Calculated properties

Ag2GeHgS2Te2 (C2, No. 5) was studied in vdW-DF, where its energy of mixing from Ag2HgGeS4 and Ag2HgGeTe4 in the I-42m structure equals 2.144 meV/atom.